Simulation summary

Within DFT (r2SCAN), Ti6Co2Rh (Immm) is found to have a net spin moment of 0.04 Bohr magnetons per atom.

Within DFT (r2SCAN), ordered MgAuSb0.5As0.5 (Pm) is found to have a g(E_F) of 0.12 per eV per atom.

Ga3 Os1 Tb1 (Pm-3m) was studied in DFT (r2SCAN), where its gallium 4p occupation number per atom equals 2.0 and its centroid of the occupied Ga 4p PDOS (E_F = 0) equals -3.45 eV.

Within DFT (r2SCAN), Ga2 Mg1 Pd2 (C2/c) is found to have a (ρλ)_max (worst transport axis) of 21.5 ×10⁻¹⁶ Ω m².